Calculated properties

Crystal, Case, Functional, Remark, Result
O vacancy near the amorphous HfO2/amorphous In3GaZn2O8 interface, "6.4 Å into the amorphous In3GaZn2O8 from interface 1, at a site bonded to 1 Ga + 2 In + 1 Zn", HSE06, one site in one model; a metastable level; the glass itself may hold the carrier; not converged with the cell's size; this method missed its lab check; includes rebonding, vertical level above valence band of amorphous In3GaZn2O8 (charge +1 to 0) 2.89 eV; relaxation energy after the vertical transition (charge +1 to 0) 0.95 eV; vertical level above valence band of amorphous In3GaZn2O8 (charge 0 to +1) 0.06 eV; relaxation energy after the vertical transition (charge 0 to +1) 1.87 eV; mass-weighted displacement ΔQ between the charge states (+1/0) 18.6 amu^½ Å
H interstitial near the amorphous Al2O3/amorphous In3GaZn2O8 interface, "0.5 Å into the amorphous In3GaZn2O8 from interface 1, bonded to 1 O at charge +1, bonded to 1 In + 1 Zn at charge -1", HSE06, one site in one model; a metastable level; the glass itself may hold the carrier; this method missed its lab check; includes rebonding, vertical level above valence band of amorphous In3GaZn2O8 (charge -1 to 0) 0.24 eV; relaxation energy after the vertical transition (charge -1 to 0) 1.20 eV; mass-weighted displacement ΔQ between the charge states (0/-1) 7.4 amu^½ Å